First-principles data

According to ωB97M-V//ωB97X-D3(BJ), the gas-phase protolysis GaFI2 + HI → GaI3 + HF has a ratio of the Eckart tunneling-corrected to the uncorrected rate constant for the highest TS at 100 °C of 1, a ratio of the Eckart tunneling-corrected to the uncorrected rate constant for the highest TS at 200 °C of 1, a ratio of the Eckart tunneling-corrected to the uncorrected rate constant for the highest TS at 300 °C of 1 and a ratio of the Eckart tunneling-corrected to the uncorrected rate constant for the highest TS at 400 °C of 1.
According to PBEsol, the band of the Zr-O stretch of O bonded to Hf and Zr (mixed with the antisymmetric Zr-O stretch of O bonded to Hf and three Zr; one mode per cell) at the reacting site before the step O-HfCl3* + H2O → O-HfCl2(OH)* + HCl (earlier: HfCl4 binds at O-H and loses Cl as HCl) on hydroxylated m-ZrO2(-111) (4.5 μ-OH per nm²) (in-plane cell area of 1.3 nm²) (remark: such values missed their lab check in r2SCAN+rVV10; less sure, as it couples to atoms that were held) has a ν̃_harm of 577 cm^-1.
At the r²SCAN with a full core hole level, an O atom (neighbours In at 2.13 Å (which has 5 O), In at 2.29 Å (5 O), In at 2.32 Å (6 O), In at 2.33 Å (5 O); 2.4 Å from the defect) at an O vacancy (charge 0; the missing O was bonded to 3 In; nearest metals In at 1.9 Å, In at 1.9 Å, In at 2.5 Å, In at 3.0 Å and Ga at 3.4 Å) in amorphous In-Ga-Zn-O (In:Ga:Zn = 3:2:1) (broadened by 1 eV, energy scale aligned to the experimental peak of ZnO) (remark: such values missed their lab check; a learned potential made the glass) shows an onset energy of the oxygen K-edge NEXAFS spectrum at the 0.25 Mb level of 531.07 eV, a centroid energy of the O K-edge absorption spectrum between 528 and 548 eV of 537.98 eV, a photon energy of the 1st of 5 absorption maxima at the oxygen K edge of 532.4 eV, a photon energy of O K-edge absorption peak 2 of 5 of 535.3 eV, an O K-edge absorption peak energy (3rd of 5 peaks) of 537.8 eV and an O K-edge XAS peak position (4th of 5 peaks) of 541.0 eV.
At the HSE06 on r²SCAN geometries level, a hydroxyl's H at interstitial H (charge -1; with two electrons trapped on metals) in amorphous In-Ga-Zn-O (In:Ga:Zn = 1:1:2) (remark: such values missed their lab check, which had only other elements; a learned potential made the glass; most sites may ionize in a larger cell; some sites aren't minima in HSE06; most sites include a lasting rearrangement of the glass; most sites are probably less stable than at charge +1) shows a mean magnitude of the ²H quadrupolar coupling constant C_Q over 33 sites of 0.236 MHz, an unsigned quadrupolar coupling C_Q of the ²H nucleus, lowest value among 33 sites of 0.118 MHz, an unsigned quadrupolar coupling C_Q of the ²H nucleus, greatest value among 33 sites of 0.305 MHz, a spread (1 s.d.) in the absolute value of the nuclear quadrupole coupling constant C_Q of ²H among 33 sites of 0.051 MHz, a ²H quadrupole coupling e²qQ/h (C_Q), average magnitude over the 3 sites with the H-bearing O bonded to 1 Ga and 1 Zn of 0.198 MHz and a ²H quadrupole coupling e²qQ/h (C_Q), average magnitude over the 3 sites with the H-bearing O bonded to 2 In and 1 Ga of 0.198 MHz.
At the HSE06 ΔSCF on r²SCAN+rVV10 geometries level, a C atom (bonded to 2 O and C) of intact adsorbed EtCOOH on bare Ge(100), with buckled dimers (p(2×2)) (coverage 0.78 per nm²) (remark: not checked against measurements; less sure, as electrons probably drifted into a level that the hole pulls down) shows a C 1s core-level shift relative to C bonded to 2 O and C in gas-phase EtCOOH of -1.64 eV.
According to r²SCAN+rVV10 on rev-vdW-DF2 geometries, an ordered monolayer of the alcohol C8H18O (R-OH → RO* + H*, R = octyl, H* on a surface anion) on adsorbate-free AlN(10-10) (3.24 molecules per square nanometre, with 1 in the computational cell) (remark: this kind of calculation missed its lab check; such changes were mostly too negative) has a work function change upon coating (vacuum level shift, no band bending) of 0.14 eV.
According to r2SCAN, interstitial O near the interface of HfO2/SiO2 on Si(110) (4.1 Å into the amorphous HfO2 from interface 3, the second interface of SiO2 with HfO2, bonded to 2 Hf + 1 O at charge 0, bonded to 3 Hf at charge -2, Fermi level at the VBM of Si, against O2 molecules) (remark: one site in one model; the defect moves or rebonds away from this site; its depth differs with its charge; not checked against measurements) has an E^f (q = -2) of -3.10 eV.
According to G₀W₀@r²SCAN + r²SCAN relaxation energies, niobium substituting for lead (NbPb) in macedonite (PbTiO3) (remark: less sure for a partly filled d or f shell; the host's gap is unsure; not converged with the cell's size; not checked against measurements) has a (2+/3+) charge transition level above the VBM of 1.96 eV.
At the HSE06 level, yttrium substituting for silicon (YSi) in zinc-blende Si0.5Ge0.5 (F-43m, no. 216) (an ordered alloy, charge 0, spin 1/2, about Cs symmetry, nucleus: Si with 4 Ge at 2.39 to 2.40 Å, 5.5 Å from the atom with the most spin, mean of 3 alike) (remark: sensitive to the k-mesh) shows an atomic spin population (Voronoi partitioning) of 0.030 electrons, a s-orbital spin population in the atom's PAW sphere of 0.003 electrons and a l = 1 component of the spin population in the atom's PAW sphere of 0.012 electrons.
At the optB88-vdW//rev-vdW-DF2 level, Si2Cl6(a) → SiCl2SiCl3(a) + Cl(a) on Si-terminated CoSi2(111) predosed to a coverage of 5.4 Co atoms/nm² (in-plane cell area 1.12 nm²) (remark: the same calculation in rev-vdW-DF2 missed its lab check on clean surfaces' barriers; the saddle is mainly another motion than the bond's breaking) shows a forward activation barrier from the adsorbed reactant of 0.10 eV and a transition-state energy referenced to the vapour-phase reactant of -1.13 eV.
According to r²SCAN+rVV10, the band of the bend of CH bonded to two C and two Mo (the 7th highest in wavenumber of 7 such; 3 modes per cell) at the reacting site before the step C5H5* + H* → CpH (earlier: CpH dissociates at a bond to H) on clean Mo(110) (in-plane cell area of 1.1 nm²) (remark: not checked against measurements) has an IR intensity per cell with the field normal to the surface of 4.6 km/mol.
According to r2SCAN, InGaZnO4 (R3m) with [W_Ga] = 7.7×10²⁰ cm⁻³ (6.25% of all Ga sites) (Ga/Zn layer-ordered crystal, charge-neutral dopants repeated periodically, cell at the pristine-host r2SCAN lattice, dopant site 3m, spin-orbit omitted) (remark: not checked against measurements; another form is close in energy, and other methods may prefer it) has a rigid-band Fermi level above the CBM of the pristine host at the same electron density of 1.000 eV and a rigid-band density of states at the Fermi level of the undoped host at the same electron concentration of 1.5e+21 per eV per cm³.